Computed values

With vdW-DF3-opt2, we obtain for C$_4$Si$_3$W [R3m] (remark: doubtful: it includes the strain energy of another functional's geometry) an enthalpy of formation of 0.00 eV/atom.
Calculations on Ir$_2$NiPt [Pmm2] with PBEsol yield a volume per atom of 13.5 Å³ per atom.
With PBEsol, we obtain for Al$_2$LaO$_6$Sc [P$\bar{3}$m1] (+1.5% axial strain in the [11$\bar{2}$0] direction) a strong-absorption edge at α = 10 × 10⁴ cm⁻¹ of 4.247 eV, a 589 nm reflectivity of 13.31 %, a refractive index at 589 nm of 2.149, an imaginary part of the refractive index at 589 nm of 0.000, a refractive index at 193 nm of 2.429 and an imaginary part of the refractive index at 193 nm of 1.052.
With PBEsol, we obtain for NiS$_3$Y [Pnma] (-3% (001) biaxial strain, out-of-plane dimension fixed) an electronic density of states near the Fermi level (within about 0.4 eV) of 0.456 states/eV per atom, an energy relative to the unstrained structure of 25.86 meV/atom and a direction-averaged in-plane stress σ$_{ip}$ (positive for tension) of -8.613 GPa.
With r2SCAN+rVV10, we obtain for MoSe$_2$Te$_2$Zr [P2/m] a net magnetization of 0.25 Bohr magnetons per atom.
Calculations on In4AlP3Sb2 [Imm2] with PET-MAD-S 1.6 (machine-learned potential) yield a bulk modulus B of 57 GPa.
Calculations on GaSiZr$_6$ [P$\bar{6}$m2] with PET-OMAD-S (machine-learned potential) yield a volume per atom of 19.6 Å³ per atom.
With LDA (VWN), we obtain for Nb2PtCo3 [R-3m] (+2% uniaxial strain along [1-100]) an electronic density of states near the Fermi level (within about 0.2 eV) of 1.547 states/eV per atom.
With r2SCAN, we obtain for As$_2$O$_6$Ra [P$\bar{3}$1m] a stiffness matrix element C33 of 169.3 GPa, a stiffness matrix element C44 of 41.45 GPa, a Hill-averaged Poisson ratio of 0.290, a longitudinal sound speed in the polycrystalline material of 5.609 km s⁻¹, a polycrystalline transverse sound velocity of 3.049 km s⁻¹ and a Debye temperature from elastic constants of 419.4 K.
Calculations on WZr$_3$ [Immm] with r2SCAN yield a bulk modulus B of 114 GPa.
Calculations on potassium metaniobate [P4mm] with HSE06 yield a calculated smallest valence-to-conduction band gap at the same k-point of 3.906 eV.
With MACE-MPA-0 (machine-learned potential), we obtain for Co$_{13}$Ti$_3$ [P$\bar{6}$m2] a lowest q = 0 optical phonon frequency ν$_{opt}$ (minus sign if imaginary) of 85.30 1/cm.
Calculations on In$_2$N$_4$ScY [R3m] (+3% (0001) biaxial strain, out-of-plane dimension fixed) with PBEsol yield an average electron effective mass of 0.19 m0.
With RPA@r2SCAN, we obtain for Nb2Ni [Cmmm] (Cmmm order) a relative energy E$_{rel}$ (reference: Fmmm ordering) of 87.19 meV/atom.
Calculations on ordered Zr$_{0.5}$Ti$_{1.5}$BiP [P3m1] with HSE06 yield a calculated E$_{gap}$ of 0.00 eV.
Calculations on BiMn$_2$Pd$_{12}$Sb [I4/mmm] (ferromagnetic configuration) with PBEsol yield a volume per atom of 15.3 Å³ per atom.